Computed values

revPBE gives LiNbO3-type MgSiO<sub>3</sub> (-2.4% [1-100] uniaxial strain, lateral dimensions fixed) a total energy per atom referenced to zero strain of 7.736 meV/atom and a uniaxial normal stress (compression negative) of -11.16 GPa. DFT (PBE) predicts that CoSi (Pnma) has an average volume per atom of 12 Å³ per atom. SevenNet-l3i5 (machine-learned potential) gives trigonal ordered In<sub>0.5</sub>Ga<sub>0.5</sub>N (#156) (-2% (0001) biaxial strain) a lowest zone-center optical phonon frequency (negative if imaginary) of 106.1 cm⁻¹. r2SCAN+D3(BJ) gives orthorhombic Ta<sub>2</sub>O<sub>5</sub> (#59) (-1% (100) biaxial strain) (remark: doubtful: the cell's symmetry or starting geometry may have kept it from a lower structure) a directionally averaged hole effective mass (harmonic mean) of 2.169 m_0.